DFT results

crystal, space group, case, theory, result
trigonal Zr2CuAsP, "P3m1, #156", external pressure of 10 GPa, GGA-PBEsol, computed band-gap energy 0.00 eV
Nb2SeS, Cm, -, GGA-PBEsol, V/N 16.3 Å³ per atom